DFT results

dissociation of adsorbed CHCHCHCO into adsorbed CCHCHCO and H on Ru(0001) by harmonic transition-state theory on RPBE//rev-vdW-DF2 → lg(k_fwd/s⁻¹) at 200 °C 11.2, lg(k_fwd/s⁻¹) at 300 °C 11.6, lg(k_fwd/s⁻¹) at 400 °C 11.9, lg(k_rev/s⁻¹) at 300 °C, site-normalised, unit coverages 7.9